{"formula": "ZnGa2Se2S2", "sg": "C2", "case": "valence-band holes", "xc": "r2SCAN+SOC", "Seebeck coefficient at 600 K (doping 1e+18 per cm³) [μV/K]": 650, "Seebeck coefficient at 600 K (doping 1e+19 per cm³) [μV/K]": 454, "Seebeck coefficient at 600 K (doping 1e+20 per cm³) [μV/K]": 271, "Seebeck coefficient at 600 K (doping 1e+21 per cm³) [μV/K]": 135}
{"formula": "PrSF", "sg": "P4/nmm", "xc": "r²SCAN", "mean phonon frequency (Pr) [cm-1]": 127, "mean phonon frequency (S) [cm-1]": 239, "mean phonon frequency (F) [cm-1]": 262}
{"formula": "LaSn2", "sg": "Cmmm", "xc": "r²SCAN", "remark": "without LO-TO splitting", "highest zone-center phonon [cm⁻¹]": 156}
{"formula": "FeN", "sg": "F-43m", "xc": "PBEsol+U", "largest longitudinal e [C/m²]": 0.57, "largest longitudinal d [pC/N]": 3.9, "largest shear d [pC/N]": 6.7, "size of hydrostatic d [pC/N]": 0.0, "largest longitudinal g [mV m/N]": 19.7, "largest thickness coupling k2 [%]": 0.6}
{"formula": "Ba3MgIr2O9", "sg": "P6_3/mmc", "xc": "r²SCAN", "remark": "without LO-TO splitting", "highest zone-center phonon [cm⁻¹]": 745}
{"formula": "Ru2MnGe", "sg": "Fm-3m", "xc": "r²SCAN", "vibrational free energy (50 K) [meV/atom]": 36, "vibrational free energy (100 K) [meV/atom]": 34, "vibrational free energy (200 K) [meV/atom]": 19, "vibrational free energy (298 K) [meV/atom]": -6, "vibrational free energy (600 K) [meV/atom]": -125, "vibrational free energy (1000 K) [meV/atom]": -342}
{"formula": "RbLaO2", "sg": "R-3m", "case": "conduction electrons", "xc": "r2SCAN+SOC", "highest power factor over relaxation time (300 K) [×10¹⁰ W/(m K² s)]": 11, "highest power factor over relaxation time (600 K) [×10¹⁰ W/(m K² s)]": 32, "highest power factor over relaxation time (900 K) [×10¹⁰ W/(m K² s)]": 60}
{"formula": "LiMnFeO4", "sg": "Imma", "case": "at 300 K", "xc": "r2SCAN+U", "median free path (heat carriers) [nm]": 100, "median speed (heat carriers) [km/s]": 3.9, "median lifetime (heat carriers) [ps]": 23}
{"formula": "MnGa2Se2S2", "sg": "P1", "case": "at 300 K", "xc": "r²SCAN", "median free path (heat carriers) [nm]": 120, "median speed (heat carriers) [km/s]": 2.4, "median lifetime (heat carriers) [ps]": 46}
{"formula": "YAgSeS", "sg": "P2_1", "xc": "HSE06+SOC", "undoped carriers of each sign (900 K) [per cm³]": 2.3e+14}
{"formula": "Cu3NbTe2Se2", "sg": "Cmm2", "xc": "r2SCAN+rVV10", "rms displacement along one axis at 298 K (Cu) [Å]": 0.116, "rms displacement along one axis at 298 K (Nb) [Å]": 0.081, "rms displacement along one axis at 298 K (Te) [Å]": 0.100, "rms displacement along one axis at 298 K (Se) [Å]": 0.100}
{"formula": "Ba3Ge6O9N4", "sg": "P3", "case": "valence-band holes", "xc": "r2SCAN+SOC", "remark": "The holes are so heavy that they may hop rather than move in bands, which the calculation assumes", "highest power factor over relaxation time (300 K) [×10¹⁰ W/(m K² s)]": 5.7, "highest power factor over relaxation time (600 K) [×10¹⁰ W/(m K² s)]": 4.6, "highest power factor over relaxation time (900 K) [×10¹⁰ W/(m K² s)]": 3.8}